First-principles data

When the gas-phase reaction ScCl3(OH2) → ScCl3 + H2O is calculated with ωB97M-V//PBE0-D3(BJ) (remark: not checked against measurements), the DH_298 (bond dissociation enthalpy) is 120.2 kJ mol⁻¹, the reaction Gibbs free energy at 298 K and 1 bar is 84 kJ mol⁻¹, the reaction Gibbs free energy at 500 K and 1 bar is 59 kJ mol⁻¹ and the reaction Gibbs free energy at 700 K and 1 bar is 34 kJ mol⁻¹. When the initial uptake of tricarbonyl(trimethylenemethane)ruthenium after the inhibitor HCOOH (100 Pa; a layer with a one-molecule gap in each cell wherever it stays) on adsorbate-free TiN(100) versus a-Si$_3$N$_4$ with coverages of 4.3 NH$_2$ nm⁻² and 4.3 NH nm⁻² (P$_{prec}$ = 10 Pa) is calculated with transition-state theory on optB88-vdW//r2SCAN+rVV10 (no better than guessing on published processes) (remark: r2SCAN+rVV10 missed its lab check on sticking probabilities; first steps on ideal surfaces, not a film's selectivity; one patch of a glass that a learned potential made; the limits are for a further step that takes 1 s or no time; the slab has a lower form; this approach missed its lab check on selectivity; uptake on Si3N4 may be too low; uptake on TiN(100) may be too low), the lower bound of log10 of the TiN(100)-to-Si$_3$N$_4$ uptake-rate ratio at 150 °C is -4.3, the lower bound of log10 of the TiN(100)-to-Si$_3$N$_4$ uptake-rate ratio at 250 °C is -3.7, the lower bound of log10 of the TiN(100)-to-Si$_3$N$_4$ uptake-rate ratio at 350 °C is -3.4, the upper bound on log10(r_TiN(100)/r_Si$_3$N$_4$) at 150 °C is 3.6, the upper bound on log10(r_TiN(100)/r_Si$_3$N$_4$) at 250 °C is 2.5 and the upper bound on log10(r_TiN(100)/r_Si$_3$N$_4$) at 350 °C is 1.8. When a surface Al atom (bonded to 6 Ni and 2 Al, and to O of the adsorbate; 0.2 Å above the adsorbate-free surface's top heavy atom) beside intact adsorbed acetic acid on clean NiAl(110) surface (adsorbed at a surface density of 1.08 × 10¹⁴ per cm²) is calculated with RPBE ΔSCF on r2SCAN+rVV10 geometries (remark: its lab check passed, but had no case like this; its calibration, in a metal, may not carry over; at best metastable, as a reacted form is lower), the Al 2p3/2 XPS peak position on a Fermi-referenced binding-energy scale calibrated with one measured line is 72.97 eV. When the gas-phase formation of Rh(CH$_2$CHCH$_2$)$_2$(SiH$_3$) and SiH$_3$CH$_2$CHCH$_2$ from Rh(CH$_2$CHCH$_2$)$_3$ and Si$_2$H$_6$ by silylation is calculated with transition-state theory with Eckart tunneling on PBE0-D3(BJ)//ωB97X-D3(BJ) (remark: not checked against measurements), the log10 k$_{HPL}$ at 100 °C (k in cm³/molecule/s) is -21.0, the log10 k$_{HPL}$ at 200 °C (k in cm³/molecule/s) is -19.8, the log10 k$_{HPL}$ at 300 °C (k in cm³/molecule/s) is -19.0 and the log10 k$_{HPL}$ at 400 °C (k in cm³/molecule/s) is -18.4. We ran RPBE on Mg$_{Al}$ in Al$_3$Zr (I4/mmm, #139) (Al site, Wyckoff position 4d, Al3Zr-type (D0_23)) (remark: not checked against measurements) and found that its defect formation energy relative to the lowest-energy Mg site at the Al-rich limit where a native defect becomes spontaneous is 0.93 eV, its defect formation energy relative to the lowest-energy Mg site at the Zr-rich limit where a native defect becomes spontaneous is 0.00 eV and its formation energy above that of the most favorable Mg site, for chemical potentials at the middle of their allowed range is 0.00 eV. When a Zn atom (bonded to 4 O at 1.88 to 2.07 Å) in amorphous Ga-Zn oxide (Ga:Zn = 1:5) (defect-free, quenched sample 2) is calculated with DFT (r2SCAN) (remark: such values missed their lab check; a learned potential made the glass), the ⁶⁷Zn NQCC (C_Q) is -16.1 MHz and the asymmetry parameter of the nuclear quadrupole interaction is 0.38. When the gas-phase dissociation InMe(nPr)⁻ → In(nPr)⁻ + CH3 is calculated with ωB97M-V//ωB97X-D3(BJ) (remark: not checked against measurements), the dissociation energy at 0 K is 2.26 eV. When hydrogen displaced off-center from the aluminum lattice site in Al$_3$Sc (Pm-3m, #221) is calculated with LAK + defect scattering theory (remark: not checked against measurements), the specific residual resistivity (dilute limit) is 10.4 μΩ cm per at.%. We ran rev-vdW-DF2 on NO adsorbed on the Mo(110) surface precovered with 10.7 × 10^14 O atoms/cm² (surface cell area 1.12 nm²) (remark: this method missed its lab check on clean surfaces; the layer rearranges into a higher form than its reference, and a lower one may exist; the layer has a lower arrangement that the search missed) and found that its E$_{ads}$ (negative if bound) is -3.15 eV and its ΔE$_{ads}$ relative to the clean surface (positive = weaker adsorption) is 0.68 eV. When the reaction CHCHC* → CHC* + CH* on Co/Si-terminated CoSi(100) precovered with 16.2 Si per nm² (1.17 nm² cell) is calculated with rev-vdW-DF2 (remark: not checked against measurements; the surface itself rearranges; the layer rearranges into a lower form than its reference; the layer is metastable), the surface reaction energy ΔE, each adsorbate in its own cell is -0.58 eV. We ran HISS + transition-state theory with a kT/h prefactor on a Si dangling bond (two O neighbors and one Si neighbor) near the interface between SiO$_2$ and Si$_{0.75}$Ge$_{0.25}$(110) pseudomorphically strained to Si (1.4 Å into the amorphous SiO2 from interface 1, total charge 0, reaction: Si-H + HF → Si-F + H2) (remark: one path at one site in one model; not checked against measurements) and found that its log10 of the zero-point-energy-corrected forward reaction frequency in Hz (s⁻¹) at 125 °C is -6.4 and its log10 of the zero-point-energy-corrected forward reaction frequency in Hz (s⁻¹) at 400 °C is 1.7. We ran ωB97X-D3(BJ) on gaseous EtPO3H2⁺ (doublet, cation of: ethylphosphonic acid) and found that its energy of zero-point vibrations is 2.712 eV.